Computed values

formula; symmetry; system; method; remark; result
a regular Hf-O bond near the interface of orthorhombic Hf0.5Zr0.5O2(100) on amorphous Al2O3; -; 0.0 Å into the amorphous Al2O3 from interface 1, total charge 0, reaction: among the atoms of Hf-O + H2, a step that breaks Hf-O and H-H and forms Zr-H, Al-H and O-H; r²SCAN; "one path at one site in one model; a more direct path may be much lower; more than one step, with one saddle converged; only H's modes are counted; not checked against measurements"; "zero-point energy contribution to the forward reaction barrier for hydrogen (¹H) 0.077 eV; ZPE(TS) − ZPE(initial state), D isotope 0.054 eV; ΔZPE of the reverse barrier with hydrogen -0.052 eV; ZPE(transition state) − ZPE(final state) for deuterium -0.037 eV; change in reaction energy due to zero-point energy, for hydrogen 0.128 eV; reaction ZPE change, products minus reactants, with D 0.091 eV"
fluorinated rutile TiO2(110) surface with 5.2 terminal and 5.2 bridging F atoms per nm²; -; etch step *TiF + HCl(g) → *TiF-Cl + H (on 1 O) (HCl splitting its H-Cl bond), 1.15 nm² supercell; rev-vdW-DF2//r2SCAN+rVV10; "not checked against measurements; sensitive to the slab's thickness; the surface is metastable, as it has a lower form"; "initial-state adsorption energy E_ads (negative values indicate binding) -0.17 eV; reaction energy relative to the separated reactants 1.12 eV"
monoclinic hafnium(IV) oxide; -; Nb–Si complex (NbHf–SiHf), total magnetic moment 2 μB for q = -1 and 1 μB for q = -2, metastable configuration at q = -2; HSE06; "from an extrapolated curve; such values missed their lab check"; "Franck–Condon shift dFC in charge state -2, from the geometry of charge state -1 0.72 eV; SHR in charge state -2, from the geometry of charge state -1 20"
transition state of the gas-phase ligand exchange Ru(CH2CHCH2)2(cod) + Al(CH3)3 → Ru(CH2CHCH2)(CH3)(cod) + Al(CH2CHCH2)(CH3)2; -; "singlet path, step 1 of 2; cod: 1,5-cyclooctadiene"; ωB97X-D3(BJ); -; "Al-C internuclear distance for the bond formed in going from reactants to products 2.31 Å; Al-C Mayer bond order (bond formed by the reaction) 0.80"
4H-carborundum; -; complex of C-site S and Si-site vanadium, 4H polytype, charge +1, spin 1, on the quasi-cubic site of C and the quasi-cubic site of Si, about C3v symmetry, nucleus: Si with 4 C at 1.84 to 1.90 Å, 3.16 Å from the atom with the most spin, mean of 6 alike; HSE06; the isotropic part lacks core polarization; "isotropic HFCC of ²⁹Si -5.82 MHz; ²⁹Si anisotropic hyperfine parameter b (with A∥ = a + 2b) -0.55 MHz"
WO3 with an amorphous structure; -; reaction W-O + H2S → W-SH + H-O of one molecule with one W-O bond, at a typical W–O–W linkage of 124°, breaking bond 1.81 Å, target W bonded to 4 O, leaving O to 2 W; PBE0-D3(BJ) on r2SCAN+rVV10 geometries; "a learned potential made the glass; its cells are open ones, with large voids; the attacked bond doesn't fully break"; "theoretical zone-centre energy gap of the cell at the reaction's saddle point 3.45 eV; theoretical Γ-point band gap of the product supercell 3.06 eV"
amorphous Ga-Zn oxide (Ga:Zn = 1:5); -; "O atom (bonded to 4 Zn; 3.71 Å from the defect) at an O vacancy (charge +2; the missing O was bonded to 1 Ga and 3 Zn; nearest metals Ga at 2.0 Å, Zn at 2.1 Å, Zn at 2.6 Å, Zn at 2.7 Å and Ga at 3.2 Å)"; LAK on r2SCAN geometries; "such values missed their lab check; a learned potential made the glass"; ¹⁷O quadrupole coupling C_Q (eQV_zz/h) 2.53 MHz
ordered Hf0.5Zr0.5O2; Pc; Y–H complex (Y_Zr–H_i), total magnetic moment 1 μB for q = -1 and 0 μB for q = -2, metastable configuration at q = -1; HSE06 + one-dimensional multiphonon theory; "one charge is never the lowest (negative U); the host also self-traps holes; near or past the s-wave limit, so it only shows fast capture; depends on where the coupling is taken; such values missed their lab check badly, and real capture can be far faster"; "direct MPE hole capture cross section at 300 K (initial charge -2) 6.1e-14 cm²; direct MPE hole capture cross section at 150 K (initial charge -2) 7.3e-14 cm²; direct MPE hole capture cross section at 450 K (initial charge -2) 6.6e-14 cm²; hole trapping coefficient at 300 K via direct multiphonon emission, trap charge state -2 prior to capture 4.5e-07 cm³/s; activation energy of the hole capture cross section near 300 K for charge state -2 0.00 eV"